First-principles data

| Compound | Symmetry | Case | Method | Remark | Result |
|---|---|---|---|---|---|
| initially bare Mo(110), then modified (added N: 4.8 per nm²) | - | recoil ejection of N from the surface, kick along the outward normal to the N atom, which has 3 N-Mo bonds to the surface and is outermost, 0.84 nm² cell at 0 K, one trajectory after a recoil of 7.613 eV | r²SCAN molecular dynamics | - | greatest force pulling the N back 6.42 eV/Å; rise of the N at the greatest force 0.80 Å; angle of its flight from the normal (as the N comes clear) 20 degrees; kinetic energy of its lateral motion (as the N comes clear) 0.04 eV; kinetic energy of the slab (as the N comes clear) 0.31 eV; largest displacement in the slab (as the N comes clear) 0.23 Å |
| amorphous HfO2 with 6.7 OH groups/nm² | - | C atom (bonded to 2 H and 2 C; one of 2 alike) of intact adsorbed butanal, at a coverage of 0.84/nm² | HSE06 ΔSCF on r²SCAN+rVV10 geometries | not checked against measurements; one small patch, and a learned potential made the glass; a bond of the surface opens | core-level C 1s binding-energy shift (relative to C bonded to 2 H and 2 C in gaseous butanal, a mean over 2 such atoms) -1.57 eV |
| titanium monocarbide | Fm-3m | I(i) diffusion, kick-out geometry at rest (I replaces C, which is ejected), at the highest saddle point of 3D diffusion, nearest neighbours 4 Ti + 4 C, Ti and C host atoms relaxed off their sites | DFT (r2SCAN) | - | Bader charge of I -0.47 e; Bader volume of I 22.3 Å³ |
| Si(100)-(2×1), with one H on each dimer atom | - | band of the C-C stretch of CH bonded to two C (mixed with the bend of CH bonded to two C; the 2nd highest in wavenumber of 3 such; one mode per cell) at the reacting site after the step Si-H* + CoCp2 → Si-C5H5* + CoH(C5H5), 1.2 nm² cell | DFT (PBEsol) | the product may have lower forms | harmonic wavenumber 1446 cm-1 |
| an O vacancy in amorphous In-Ta oxide (In:Ta = 5:1) | - | mean over 4 sites with 2 In + 1 Ta around the O site | hybrid DFT (HSE06) | a learned potential made the glass; probably too shallow; leaves out levels buried in the valence band; some of its traps are shallow in r2SCAN, and may ionise in a larger cell | filled Kohn-Sham defect level relative to the conduction band minimum (charge 0) -1.30 eV |
| dysprosium(III) oxide | Ia-3 | interstitial Cr atom (Cr(i)) | r²SCAN with HSE06 band edges | a lower state may be missing; a further charge may be stable | lowest stable charge 0.00 e |
| alpha-aluminium oxide | R-3c | C–Y complex (C(O)–Y(Al)), lowest-energy configuration for each charge state | DD-r²SCAN | not checked against measurements | transition level above valence band (0/-1) 5.16 eV; pressure coefficient of the transition level's height above the valence band (0/-1) 12 meV/GPa; pressure coefficient of the transition level's depth below the conduction band (0/-1) 38 meV/GPa |
| amorphous Ga-Zn oxide (Ga:Zn = 5:1) | - | Zn atom (bonded to 4 O at 1.88 to 2.19 Å), defect-free, quenched sample 8 | HSE06 on r²SCAN geometries | such values missed their lab check; a learned potential made the glass | quadrupole coupling C_Q of ⁶⁷Zn 32.2 MHz |